Simulation summary

With rev-vdW-DF2, we obtain for chd adsorbed on Mo(110) precovered with 2.9 (CH3)3CN per nm² (1.75 nm² cell, chd: 1,3-cyclohexadiene) (remark: this method missed its lab check on clean surfaces; the clean surface's cell may differ in width) a change in adsorption energy from the clean surface (positive if weaker) of 1.28 eV. With r2SCAN, we obtain for barium stannate [Pm-3m] (cubic perovskite phase, loaded in tension along [111] under uniaxial-stress conditions) (remark: past the first instability in r2SCAN) a lowest phonon frequency (over a small supercell's wavevectors without the translations, negative if imaginary, at 12.5% tensile strain) of -3.22 THz, a lowest phonon frequency (over a small supercell's wavevectors without the translations, negative if imaginary, at 20% tensile strain) of -5.75 THz and a lowest phonon frequency (over a small supercell's wavevectors without the translations, negative if imaginary, at 30% tensile strain) of -10.32 THz. With HSE06//r2SCAN+rVV10, we obtain for the removal of one surface atom as GaF3(g) on F adsorbed on clean GaAs(110), coverage 11.8 nm⁻² (surface unit cell of 1.35 nm²) (remark: not checked against measurements; a rebuilt layer, which a real surface needn't reach; an upper bound) a removal energy (at the easiest site found, with any ligands taken from the surface) of 2.02 eV. Calculations on [Zr(C2H5O2)(OH)(H2O)5]²⁺ dissolved in water (distorted capped octahedral, singlet, ligand bound by 1 alcohol O, protonated at alcohol O; ligand, in any protonation state: ethylene glycol) with ωB97M-V/SMD//B3LYP-D4 with no outer waters yield an intrinsic atomic orbital charge on Zr of 1.78 e, an intrinsic atomic orbital charge on the ethylene glycol ligand of -0.20 e, a mean intrinsic atomic orbital charge per water ligand of 0.17 e, an intrinsic atomic orbital charge on the hydroxide ligand of -0.43 e and an intrinsic atomic orbital charge on the most positive H of 0.446 e. Calculations on an O atom (bonded to 1 In and 3 Zn; 3.94 Å from the defect) at an O vacancy holding one H (charge +1; as H on metal; the missing O was bonded to 1 In and 3 Zn; nearest metals Zn at 2.1 Å, Zn at 2.2 Å, Zn at 2.4 Å, In at 2.4 Å and Zn at 3.1 Å) in amorphous In-Zn oxide (In:Zn = 1:5) with LAK on r2SCAN geometries (remark: such values missed their lab check; a learned potential made the glass; the sign means little, as η is near 1) yield a quadrupole coupling C_Q of ¹⁷O of 2.63 MHz. With r2SCAN+rVV10//rev-vdW-DF2, we obtain for the reaction MoOCl4* → MoCl4* + O* on Si-terminated tetragonal MoSi2(112) precovered with 5.6 I per nm² (1.24 nm² cell) (remark: the same calculation in rev-vdW-DF2 missed its lab check on clean surfaces' barriers; the barrier may be too high, as the path starts above the reactants' lowest state; the surface itself rearranges; the layer rearranges into a higher form than its reference, and a lower one may exist; the search may have missed a lower arrangement of the layer; it binds differently on the clean surface; the clean surface's value is doubtful) an energy of the transition state less that on the clean surface, both relative to the gas of 3.02 eV. With HSE06 on r2SCAN geometries, we obtain for an O atom (bonded to 2 Ga and 1 Zn; 3.24 Å from the defect) at an O vacancy with one H 3.5 Å away (charge -1; as H on metal; the missing O was bonded to 1 In and 2 Ga; the metals nearest to the vacant site are In at 1.5 Å, Ga at 1.7 Å, In at 2.6 Å, Ga at 2.9 Å and Ga at 3.2 Å) in amorphous In-Ga-Zn-O (In:Ga:Zn = 1:2:1) (remark: such values missed their lab check; a learned potential made the glass; metals trap two of the electrons, and in HSE06 such forms are almost never as stable as charge +1) a quadrupole coupling C_Q of ¹⁷O of 4.02 MHz. With HSE06, we obtain for H interstitial in amorphous In-Al-Zn-O (In:Al:Zn = 3:1:2) (site-averaged value) (remark: a learned potential made the glass; not checked against measurements) a lowest single-hop barrier (charge +1, the proton moves to another O) of 0.69 eV. Calculations on the reaction Si-H* + WCl5 → Si-WCl4* + HCl (ligand exchange on a hydrogen-ended surface) on Si(100)-(2×1), with one H on each dimer atom (1.18 nm² cell) with transition-state theory on rev-vdW-DF2//r2SCAN+rVV10 (remark: not checked against measurements) yield a log10 of the rate constant of crossing the barrier in s⁻¹ (from the adsorbed state, 300 °C) of 4.9 and a log10 of the rate constant of crossing the barrier in s⁻¹ (from the adsorbed state, 400 °C) of 6.1. With r2SCAN+rVV10, we obtain for Si-doped polar orthorhombic Hf0.75Zr0.25O2 (Pca2₁) with Si on 3.12% of cation sites (fully relaxed, single Hf23Zr8SiO64 SQS) (remark: not checked against measurements) a mean optical permittivity of 4.77. With HISS, we obtain for the Ge-Ge + H complex at a regular bond near the nitrided GeO2/Ge(001) interface (Ge side of interface 2, d = 1.1 Å) (remark: one site in one model; a metastable level in HSE06; the passivant doesn't stay bonded at the defect; the defect moves or rebonds away from this site; its depth differs with its charge; the same calculation in HSE06 missed its lab check) a transition level above valence band of Ge (0/-1) of 0.63 eV. Calculations on ruthenium-doped 2H-MoS2 (P63/mmc) at a doping level of 7.7×10²⁰ atoms/cm³ (4.17% Mo-site substitution) (bulk, neutral dopants in a periodic supercell, pristine r2SCAN+rVV10 lattice constants, C2v site symmetry, SOC neglected) with TASK on r2SCAN+rVV10 geometries (remark: not checked against measurements; another form is close in energy, and other methods may prefer it; the valence band edge is ill-defined) yield a calculated mean energy of the lowest impurity band in the gap (above the valence band edge) of 0.30 eV, a calculated bottom of the lowest impurity band in the gap (above the valence band edge) of 0.20 eV, a calculated top of the lowest impurity band in the gap (above the valence band edge) of 0.36 eV, a filling of the lowest impurity band in the gap of 100 %, a share on Ru of the lowest impurity band in the gap of 23 % and a share on Ru's neighbors of the lowest impurity band in the gap of 12 %. With RPBE on r2SCAN geometries, we obtain for Pd at the Hf position (Pd_Hf) in hafnium carbide [Fm-3m] (remark: not checked against measurements) a solution energy (against bulk Pd and bulk Hf) of 5.28 eV. With HSE06, we obtain for a Ga vacancy with added 2 H near the interface of pseudomorphic Al0.25Ga0.75N on GaN(0001) (4.2 Å into the Al0.25Ga0.75N from interface 1, the Ga face, (0001), of GaN against Al0.25Ga0.75N) (remark: one site in one model; not checked against measurements) a passivation reaction energy (negative if exothermic) exchanging atoms with H2 molecules (Fermi level at mid-gap of GaN) of -5.25 eV. With r2SCAN, we obtain for Fe on La's site in hexagonal La2O3 [P-3m1] (net spin 7 μB at charge +2 and 6 μB at charge +1) (remark: the spin is unsure; such values missed their lab check) a relaxation energy (charge +1, from the geometry of charge +2) of 0.85 eV. With r2SCAN+rVV10, we obtain for the band of the Si-O stretch of OH bonded to Hf and Si (one mode per cell) at the reacting site after the step Hf-O-H* + Ti(OMe)4 → Hf-O-Ti(OMe)3* + MeOH (earlier: HfCl4 binds at O-H and loses Cl as HCl, then H2O replaces the grafted group's Cl with OH, releasing HCl (three times)) on α-cristobalite SiO2(101) surface with 4.9 single silanol groups per nm² (1.6 nm² supercell) (remark: the product may have lower forms) a mean length of the stretching bonds of 1.666 Å and a Cartesian force constant between the bond's two atoms (along the bond) of 20.4 eV/Å².